Formula  Symmetry  System  Functional  d_min(I-N) [Å]  d_min(I-Al) [Å]  d_min(I-Ti) [Å]  off-center displacement of I from the vacancy at the nearest ideal N site [Å]
TiAlN2  I41/amd  iodine diffusing interstitially, at rest I takes a site of N and pushes that atom out, at the highest saddle for diffusion within the (001) plane, I next to 4 N and 3 Al and 4 Ti, host N displaced off the lattice sites  DFT (r2SCAN)  2.23  2.30  2.34  0.66